DFT results

When a neutral Si atom on In's site in clean InAs(001)-β2(2×4) (surface cell area 2.96 nm²) is calculated with r²SCAN+rVV10, the mean length of the Si atom's bonds to the host (in the second atomic layer (a fourfold site)) is 2.43 Å, the mean length of the Si atom's bonds to the host (in the second atomic layer (a threefold site)) is 2.39 Å, the mean length of the Si atom's bonds to the host in the fourth atomic layer is 2.39 Å and the mean distance from silicon in the sixth atomic layer to its bonded host neighbours is 2.40 Å.